Computed values

* hexagonal Mo1 S2 Se2 Ta1 (space group No. 187): r²SCAN+D3(BJ) formation enthalpy -1.0 eV per atom
* tetragonal Hf1 In4 Ta1 (space group No. 123), -1% isotropic strain within the (001) plane: HISS+SOC theoretical electronic band gap 0.0 eV
* tetragonal Mo5 Nb3 (space group No. 115): HSE average DOS within approximately ±0.2 eV of the Fermi level 0.441 states/eV per atom
* orthorhombic Al1 As3 B1 Ga1 (space group No. 44): HSEsol conduction-band effective mass 0.34 m₀
* trigonal As1 B1 Ga3 N3 (space group No. 156): r²SCAN (remark: without LO-TO splitting) ω_max(Γ) 888 cm^-1
* orthorhombic Al1 Ga3 P2 Sb2 (space group No. 25): r²SCAN (remark: doubtful) conduction-band effective mass 0.17 m₀
* cubic Al1 Cu1 Nb1 Ru1 (space group No. 216): r²SCAN-L average DOS within approximately ±0.2 eV of the Fermi level 0.942 states/eV per atom, mean magnitude of the group velocity on the Fermi surface 2.488 10⁵ m/s
* TaV2 Laves phase (space group No. 227), -3% [110] uniaxial strain, lateral dimensions fixed: PET-OMat-S (machine-learned potential) (remark: without LO-TO splitting) ω_max(Γ) 374 cm^-1
* rhombohedral As2 Hf1 Zn1 (space group No. 166): BEEF-vdW average DOS within approximately ±0.2 eV of the Fermi level 0.308 states/eV per atom, mean magnitude of the group velocity on the Fermi surface 5.600 10⁵ m/s
* trigonal Co2 Ge1 Si2 (space group No. 164): r²SCAN basal-plane resistivity due to electron-phonon scattering at 300 K 31.47 uOhm cm, phonon resistivity ρph parallel to c at T = 300 K 54.60 uOhm cm, λ 0.263, electron mean free path λ (300 K) 7.813 nm
* Ti3PtS3Se5 (space group P3m1): PBEsol+DMFT theoretical electronic band gap 0.0 eV
* rhombohedral C5 Mo2 Si2 Ti1 (space group No. 160), -2% isotropic strain within the (0001) plane: GGA-PBEsol wavenumber of the lowest-lying optical phonon at the Brillouin zone centre (negative if imaginary) 28.74 cm^-1
* orthorhombic As1 P1 Ru4 Si2 Sr2 (space group No. 38), ε_[010] = -3%, uniaxial: MACE-MPA-0 (machine-learned potential) (remark: without LO-TO splitting) ω_max(Γ) 364 cm^-1
* orthorhombic Nb1 Si2 Ta2 Zr1 (space group No. 42): r²SCAN λ 0.441, electron mean free path λ (300 K) 4.402 nm
* rhombohedral titanium tin carbide (space group No. 160), keeping the Ti2GaC lattice: HSE average DOS within approximately ±0.2 eV of the Fermi level 0.291 states/eV per atom, mean magnitude of the group velocity on the Fermi surface 6.675 10⁵ m/s
* NbIr7 (space group Fm-3m), on the lattice of ZrIr7: GGA-PBEsol electron-phonon resistivity at 300 K 11 uOhm cm